Q: What does HSE06 give for a neutral Au monovacancy (VAu) (7-fold site) in Mg4Au3Bi [R-3m] (32 atoms per supercell)?
A: The D(E) averaged from about 0.4 eV below to about 0.4 eV above EF is 0.239 states/eV per atom.

Q: What does PET-MAD-S 1.6 (machine-learned potential) give for Ti on the vanadium site (Ti_V) in Ta2VRu5 [Pbam] (1 out of 4)?
A: The energy of substitution is -0.74 eV.

Q: What does revPBE0 give for Te on the I site (TeI) (site 3 of 3) in Ba4PI5 [P-1] (1 out of 15) (remark: doubtful: differences from other cells or methods may come from unequal k-meshes, smearings or other settings)?
A: The largest single-site spin moment (m_max) is 0.335 μ_B.

Task: estimate the HSE06 result for Ba3Ta2TiO9 [P-3m1] (remark: doubtful: it includes the strain energy of another functional's geometry).
Answer: enthalpy of formation -3.11 eV per atom